Computed values

## CoRhSi (P4/nmm)
r²SCAN results
Co 3d electron count per atom (filled states): 7.8
occupied Co 3d band centre relative to E_F: -2.70 eV
Rh 4d electron count per atom (filled states): 8.4
occupied Rh 4d band centre relative to E_F: -2.90 eV
Si 3p electron count per atom (filled states): 2.8
occupied Si 3p band centre relative to E_F: -4.62 eV

## KLiReBr6 (P-31c)
r²SCAN+rVV10 results
K 3p electron count per atom (filled states): 6.0
normalized first moment of the occupied K 3p projected density of states about the VBM: -12.60 eV
Re 5d electron count per atom (filled states): 5.1
normalized first moment of the occupied Re 5d projected density of states about the VBM: -2.75 eV
Br 4p electron count per atom (filled states): 5.4
normalized first moment of the occupied Br 4p projected density of states about the VBM: -2.15 eV

## C7H2F5NO (P21/c)
r²SCAN+rVV10 results
N 2p electron count per atom (filled states): 4.1
normalized first moment of the occupied N 2p projected density of states about the VBM: -4.93 eV
F 2p electron count per atom (filled states): 5.3
normalized first moment of the occupied F 2p projected density of states about the VBM: -5.98 eV

## Ba3Th2ZrAs6 (C2/m)
r²SCAN+rVV10 results
As 4s electron count per atom (filled states): 1.6
normalized first moment of the occupied As 4s projected density of states about the VBM: -9.60 eV
As 4p electron count per atom (filled states): 4.2
normalized first moment of the occupied As 4p projected density of states about the VBM: -1.66 eV

## Ta2V4Ga3C3 (C2/c)
r²SCAN results
Ga 4p electron count per atom (filled states): 2.3
occupied Ga 4p band centre relative to E_F: -3.63 eV
C 2p electron count per atom (filled states): 3.3
occupied C 2p band centre relative to E_F: -4.88 eV

## Zr4MnBi2 (I4/mcm)
r²SCAN results
Zr 4d electron count per atom (filled states): 3.1
occupied Zr 4d band centre relative to E_F: -1.72 eV
Mn 3d electron count per atom (filled states): 5.7
occupied Mn 3d band centre relative to E_F: -2.39 eV
Bi 6s electron count per atom (filled states): 1.7
occupied Bi 6s band centre relative to E_F: -11.07 eV

## Fr4BrCl3 (Cmmm)
r²SCAN+rVV10 results
Br 4p electron count per atom (filled states): 5.8
normalized first moment of the occupied Br 4p projected density of states about the VBM: -0.20 eV
Cl 3p electron count per atom (filled states): 5.8
normalized first moment of the occupied Cl 3p projected density of states about the VBM: -0.53 eV

## VMnCoGa (P-43m)
r²SCAN results
V 3d electron count per atom (filled states): 3.9
occupied V 3d band centre relative to E_F: -1.98 eV
Mn 3d electron count per atom (filled states): 5.8
occupied Mn 3d band centre relative to E_F: -2.19 eV
Co 3d electron count per atom (filled states): 7.9
occupied Co 3d band centre relative to E_F: -2.11 eV